| Crystal | Space group | Method | Result |
|---|---|---|---|
| orthorhombic Co₃Ni₄ZnGa₄ | Pmma, no. 51 | r2SCAN meta-GGA | shear modulus of elasticity 56 GPa; elastic modulus 151 GPa |
| orthorhombic caesium tetrachloromercurate (Cs₂HgCl₄) | Pnma, no. 62 | derived from HSE06, and from the study of self-trapping (r2SCAN+rVV10, with the carrier's self-interaction removed) | theoretical Eg − STH level depth 1.08 eV |